Computed values

| Crystal | System | Functional | Remark | Result |
|---|---|---|---|---|
| β-Si3N4(10-10) with 4.5 NH2/nm² and 4.5 NH/nm² | band of the Si-N stretch of NH2 bonded to Hf and Si (mixed with the wag of NH2 bonded to Si; 2 modes per cell) at the reacting site after the step N-H* + Hf(NMe2)4 → N-Hf(NMe2)3* + HNMe2, supercell cross-section 1.3 nm² | PBEsol | not checked against measurements; the product may have lower forms; rough, from few k-points | in-plane IR intensity per cell (x + y) 410 km/mol |
| Si0.5Ge0.5(100)-(2×1), with one H on each dimer atom | band of the scissor of CH2 bonded to C and N (mixed with the antisymmetric deformation of CH3 bonded to C; 2 modes per cell) at the reacting site after the step Si-H* + Hf(NEtMe)4 → Si-Hf(NEtMe)3* + HNEtMe, 1.2 nm² cell | rev-vdW-DF2 | not checked against measurements; one random arrangement of the alloy; the product may have lower forms | surface-normal component of the infrared intensity per cell 0.4 km/mol |
| α-cristobalite SiO2(101) surface with 4.9 single silanol groups per nm² | band of the wag of CH2 bonded to C and Ru (the higher in wavenumber of 2 such; one mode per cell) at the reacting site after the step O-H* + Ru(EtCp)(dmpd) → O-Ru(dmpd)* + EtCpH (dmpd = 2,4-dimethylpentadienyl), supercell cross-section 1.6 nm² | r²SCAN+rVV10 | not checked against measurements; the product may have lower forms | surface-normal component of the infrared intensity per cell 0.1 km/mol |
| clean h-La2O3(0001) surface | band of the C-H stretch of CH3 bonded to N (the highest in wavenumber of 3 such; one mode per cell) at the reacting site after the step SiMe3(NMe2) → SiMe3* + NMe2*, supercell cross-section 1.2 nm² | PBEsol | not checked against measurements; the product may have lower forms | surface-normal component of the infrared intensity per cell 19 km/mol |
| clean Ru(0001) surface | band of the umbrella of CH3 bonded to three Ru (one mode per cell) at the reacting site after the step OMe* → O* + CH3* (earlier: OMe is adsorbed alone), supercell cross-section 1.0 nm² | rev-vdW-DF2 | not checked against measurements; the product may have lower forms | surface-normal component of the infrared intensity per cell 19 km/mol |
| OH-functionalized 4H-SiC(0001) with one group per top-layer Si atom | band of the O-H stretch of hydrogen-bonded OH bonded to Hf and Si (one mode per cell) at the reacting site after the step O-H* + HfCl4 → O-HfCl3* + HCl, supercell cross-section 1.0 nm² | rev-vdW-DF2 | not checked against measurements; an idealized termination; the product may have lower forms | surface-normal component of the infrared intensity per cell 13 km/mol |
| (NH2 + H)/Si(100)-(2×1) with one pair on every dimer and all pairs oriented alike along the row | band of the bend of SiH bonded to three Si (mixed with the wag of NH2 bonded to Si; 2 modes per cell) at the reacting site after the step N-H* + SiMe3(NMe2) → N-SiMe3* + HNMe2, supercell cross-section 1.2 nm² | rev-vdW-DF2 | not checked against measurements; the product may have lower forms | surface-normal component of the infrared intensity per cell 1.7 km/mol |
| clean Cu(111) surface | band of the N-C stretch of C bonded to two C and N (mixed with the C-C stretch of CH bonded to two C; one mode per cell) at the reacting site after the step aniline → NHPh* + H* (aniline dissociates at a bond to H), supercell cross-section 0.9 nm² | rev-vdW-DF2 | not checked against measurements; the product may have lower forms | surface-normal component of the infrared intensity per cell 1.7 km/mol |
| bare Mo(110) | band of the in-plane vibration of H bonded to three Mo (the higher in wavenumber of 2 such; one mode per cell) at the reacting site before the step NMe2* + H* → HNMe2 (earlier: HNMe2 dissociates at a bond to H), 1.1 nm² cell | rev-vdW-DF2 | not checked against measurements | surface-normal component of the infrared intensity per cell 0.0 km/mol |
| a-InGaZnO4 with 6.9 surface OH sites per nm² | band of the O-H stretch of weakly hydrogen-bonded OH bonded to Ga (one mode per cell) at the reacting site before the step O-H* + AlMe3 → O-AlMe2* + CH4, supercell cross-section 1.2 nm² | PBEsol | not checked against measurements; one small patch, and a learned potential made the glass; rough, from few k-points | in-plane IR intensity per cell (x + y) 430 km/mol |
| fluorinated MgO(111), with 13.1 bridging F per nm² | band of the antisymmetric Mg-F stretch of F bonded to three Mg (mixed with the Mg-F stretch of F bonded to three Mg; motion of the slab's own bonds; 15 modes per cell), 0.9 nm² cell | r²SCAN+rVV10 | not checked against measurements | surface-normal component of the infrared intensity per cell 0.0 km/mol |
| fluorinated wurtzite ZnO(10-10), with 11.9 F per nm² | band of the antisymmetric Zn-F stretch of F bonded to two Zn (mixed with the antisymmetric Zn-O stretch of O bonded to four Zn; antisymmetric Zn-F stretch of F bonded to three Zn; 9 modes per cell), 1.3 nm² cell | PBEsol | not checked against measurements; rough, from few k-points | in-plane IR intensity per cell (x + y) 2000 km/mol |